tetragonal RbNbO3 (P4mm) by r2SCAN meta-GGA -> distance to the next valence band 1.41 eV
KNa2IrCl6 (R3) by r2SCAN+rVV10 -> distance to the next valence band 0.01 eV
monoclinic Cs6H5Br (C2/m) by r2SCAN+rVV10 -> distance to the next valence band 0.08 eV
rhombohedral RbIn(CO3)2 (R-3) by r2SCAN meta-GGA -> distance to the next valence band 0.02 eV
monoclinic Cs3RhBr6 (C2/m) by r2SCAN+rVV10 -> distance to the next valence band 0.00 eV
rhombohedral Pb2SeI2 (R-3m) by r2SCAN+rVV10 -> distance to the next valence band 0.88 eV
tetragonal BaSnN2 (I-42d) by r2SCAN meta-GGA -> distance to the next valence band 0.22 eV
hexagonal BaAl2O4 (P63) by r2SCAN meta-GGA -> distance to the next valence band 0.00 eV
tetragonal AgMg2GaSe4 (I-42m) by r2SCAN+rVV10 -> distance to the next valence band 0.03 eV
cubic Ag3InTiSe4 (P-43m) by r2SCAN+rVV10 -> distance to the next valence band 0.00 eV
monoclinic CaWN3 (C2/m) by r2SCAN meta-GGA -> distance to the next valence band 0.45 eV
rhombohedral K2Ba(CO3)2 (R-3m) by r2SCAN meta-GGA -> distance to the next valence band 0.04 eV